Computed values

Q: What does RPBE ΔSCF on r²SCAN+rVV10 geometries give for a C atom (bonded to 3 H and N) of intact adsorbed MeNH2 on bare Ru(0001) slab (adsorbed at an areal density of 0.99/nm²) (remark: not checked against measurements)?
A: The core-level C 1s binding-energy shift (relative to C bonded to 3 H and N in gaseous MeNH2, after adding the adsorbate-free surface's work function) is -1.03 eV.

Q: What does PBEsol ΔSCF on r²SCAN+rVV10 geometries give for a C atom (in C2H4O; bonded to 3 H and C) of reacted MeCHO (turned into C3H7O (with CH3 from the slab, on Si)) on amorphous SiO2 with 4.1 Si-CH3 groups/nm² (adsorbed at an areal density of 0.69/nm²) (remark: not checked against measurements; one small patch, and a learned potential made the glass; other products may be lower)?
A: The core-level C 1s binding-energy shift (relative to C bonded to 3 H and C in gaseous MeCHO) is -1.90 eV.

Task: estimate the PBEsol ΔSCF on r²SCAN+rVV10 geometries result for a C atom (bonded to 2 H, C and S) of intact adsorbed EtSH on Ir(111) surface with a 1/4 ML (2×2) oxygen overlayer in fcc hollow sites (adsorbed at an areal density of 0.98/nm²) (remark: not checked against measurements).
Answer: core-level C 1s binding-energy shift (relative to C bonded to 2 H, C and S in gaseous EtSH, after adding the adsorbate-free surface's work function) -1.04 eV

Task: estimate the HSE06 ΔSCF on r²SCAN+rVV10 geometries result for a C atom (in C8H25HfN4; bonded to 3 H and N; one of 8 alike) of reacted Hf(NMe2)4 (turned into C8H25HfN4 (with H from the slab, on O)) on 4H-SiC(0001) surface with one OH bonded to each topmost Si atom (adsorbed at an areal density of 1.02/nm²) (remark: not checked against measurements; an idealized termination; other products may be lower).
Answer: core-level C 1s binding-energy shift (relative to C bonded to 3 H and N in gaseous Hf(NMe2)4) -0.45 eV

Q: What does PBEsol ΔSCF on r²SCAN+rVV10 geometries give for a C atom (bonded to H and 2 C, and to Si of the surface; one of 2 alike) of intact adsorbed MgCp2 on p(2×2) asymmetric-dimer reconstruction of clean Si(100) (adsorbed at an areal density of 0.85/nm²) (remark: not checked against measurements; partly dissociated, with a bond stretched by over 18%)?
A: The core-level C 1s binding-energy shift (relative to C bonded to H, 2 C and Mg in gaseous MgCp2) is -0.19 eV.

Task: estimate the PBEsol ΔSCF on r²SCAN+rVV10 geometries result for a C atom (in CO; bonded to O, and to 3 Mo of the surface) of reacted tricarbonyl(2,3-dimethylbutadiene)ruthenium (split into C8H10O2Ru (on Mo) and CO (on Mo)) on bare Mo(110) slab (adsorbed at an areal density of 0.89/nm²) (remark: not checked against measurements; other products may be lower).
Answer: core-level C 1s binding-energy shift (relative to C bonded to O and Ru in gaseous Ru(dmbd)(CO)3, after adding the adsorbate-free surface's work function) -3.23 eV

Task: estimate the RPBE ΔSCF on r²SCAN+rVV10 geometries result for a C atom (bonded to 3 H and Si; one of 3 alike) of intact adsorbed SiMe3(NMe2) on bare Cu(111) slab (adsorbed at an areal density of 1.14/nm²) (remark: not checked against measurements; the hole is probably overscreened in this small cell).
Answer: core-level C 1s binding-energy shift (relative to C bonded to 3 H and Si in gaseous SiMe3(NMe2), after adding the adsorbate-free surface's work function) -0.89 eV

Q: What does r²SCAN ΔSCF on r²SCAN+rVV10 geometries give for a C atom (bonded to 3 H and C; one of 4 alike) of intact adsorbed Zr(NEtMe)4 on bare alpha-Al2O3 (0001) (adsorbed at an areal density of 0.73/nm²) (remark: not checked against measurements)?
A: The core-level C 1s binding-energy shift (relative to C bonded to 3 H and C in gaseous Zr(NEtMe)4) is -0.18 eV, the initial-state part of the C 1s shift (relative to C bonded to 3 H and C in gaseous Zr(NEtMe)4) is 0.63 eV and the final-state (screening) part of the C 1s shift (relative to C bonded to 3 H and C in gaseous Zr(NEtMe)4) is -0.81 eV.

Task: estimate the RPBE ΔSCF on r²SCAN+rVV10 geometries result for a C atom (in C2H3O; bonded to O and C, and to Ta of the surface) of reacted acetic acid (split into C2H3O (on Ta) and OH (on Ta)) on clean cubic TaN(100) in a distorted geometry (adsorbed at an areal density of 0.65/nm²) (remark: not checked against measurements; the thin slab distorts; the surface is metastable, as it has a lower form; the slab is probably too thin, so it may be 0.4 eV off; other products may be lower).
Answer: core-level C 1s binding-energy shift (relative to C bonded to 2 O and C in gaseous AcOH, after adding the adsorbate-free surface's work function) -7.41 eV

Task: estimate the r²SCAN ΔSCF on r²SCAN+rVV10 geometries result for a C atom (in CH3In; bonded to 3 H and In) of reacted InMe3 (split into CH3In (on Ni and Si) and 2 × CH3 (on Si)) on clean NiSi(010) slab (Miller indices referred to the Pnma cell with b shortest) (adsorbed at an areal density of 0.89/nm²) (remark: not checked against measurements; the thin slab distorts; the surface is metastable, as it has a lower form; other products may be lower).
Answer: core-level C 1s binding-energy shift (relative to C bonded to 3 H and In in gaseous InMe3, after adding the adsorbate-free surface's work function) -1.02 eV, initial-state part of the C 1s shift (relative to C bonded to 3 H and In in gaseous InMe3, after adding the adsorbate-free surface's work function) 1.07 eV and final-state (screening) part of the C 1s shift (relative to C bonded to 3 H and In in gaseous InMe3, after adding the adsorbate-free surface's work function) -2.09 eV

Task: estimate the r²SCAN ΔSCF on r²SCAN+rVV10 geometries result for a C atom (in CH3Al; bonded to 3 H and Al) of reacted AlMe3 (split into CH3Al (on Co and Si) and 2 × CH3 (on Si)) on clean Si-Co-Si trilayer-terminated CoSi2(111) (adsorbed at an areal density of 0.91/nm²) (remark: not checked against measurements; other products may be lower).
Answer: core-level C 1s binding-energy shift (relative to C bonded to 3 H and Al in gaseous AlMe3, after adding the adsorbate-free surface's work function) -1.12 eV, initial-state part of the C 1s shift (relative to C bonded to 3 H and Al in gaseous AlMe3, after adding the adsorbate-free surface's work function) 0.94 eV and final-state (screening) part of the C 1s shift (relative to C bonded to 3 H and Al in gaseous AlMe3, after adding the adsorbate-free surface's work function) -2.06 eV

Q: What does r²SCAN ΔSCF on r²SCAN+rVV10 geometries give for a C atom (in CH3; bonded to 3 H, and to In of the surface) of reacted GaMe3 (split into C2H6Ga (on P) and CH3 (on In)) on clean InP(110) (adsorbed at an areal density of 0.68/nm²) (remark: not checked against measurements; other products may be lower)?
A: The core-level C 1s binding-energy shift (relative to C bonded to 3 H and Ga in gaseous GaMe3) is -1.69 eV, the initial-state part of the C 1s shift (relative to C bonded to 3 H and Ga in gaseous GaMe3) is 0.40 eV and the final-state (screening) part of the C 1s shift (relative to C bonded to 3 H and Ga in gaseous GaMe3) is -2.09 eV.